DFT results

| Crystal | Space group | measured | Theory | Remark | Result |
|---|---|---|---|---|---|
| tetragonal ZnSb2 | I41/amd | - | r2SCAN+rVV10 | - | density 5.72 g/cm³; cohesive energy 2.46 eV/atom; states at Fermi level 0.068 per eV per atom |
| rhombohedral V3AlBi | R-3m | - | r2SCAN+rVV10 | - | volume 17.3 Å³ per atom |
| rhombohedral silver hexachlororhenate(IV) | R-3 | - | HSE | - | theoretical least direct gap 2.68 eV |
| triclinic dimagnesium silicate | P1 | Mg2SiO4 (forsterite, Pnma): optical gap 7.5 eV (single crystal, onset of absorption, possibly excitonic, band gap may be higher, optical transmission) | an optimally tuned hybrid | - | theoretical band gap 6.29 eV |
| monoclinic Ni2TiTe3 | P21/m | - | r2SCAN+rVV10 | - | density 6.72 g/cm³; cohesive energy 4.22 eV/atom; states at Fermi level 0.647 per eV per atom |
| orthorhombic Ti6MnGe | Pmma | - | r²SCAN | - | theoretical band gap 0.00 eV |
| monoclinic CoSn2O6 | P21 | - | r2SCAN+U+rVV10 | - | density 6.23 g/cm³; energy above competing phases 108 meV/atom |
| TiAs | Fm-3m | - | r2SCAN+rVV10 | - | bulk modulus 122 GPa |
| tetragonal W3Co2Al | P4/mmm | - | r²SCAN | - | volume 14.0 Å³ per atom |
| orthorhombic FeScGeSe5 | Cmce | - | r2SCAN+rVV10 | - | magnetic moment 0.00 μB per atom |
| triclinic K3Rh2 | P-1 | - | r²SCAN | the magnetic order is undecided | largest atomic moment 0.25 μB; magnetisation 0.02 T; size of the spin polarisation at Fermi level 9 %; lead of parallel spins over the best other order 0.0 meV per magnetic atom |
| trigonal Hf2CdB3 | P-3m1 | - | a learned potential, on a structure that the potential relaxed and DFT didn't | - | volume by a learned potential, on a structure that it relaxed and DFT didn't 12.71 Å³ per atom; formation energy by a learned potential, on a structure that it relaxed and DFT didn't -0.817 eV per atom; energy above rivals by a learned potential, on a structure that it relaxed and DFT didn't 8 meV per atom |